1. CdZrF6 (No. 163), fixed ZnZrF6 cell: HSE06 calculated energy band gap 8.0 eV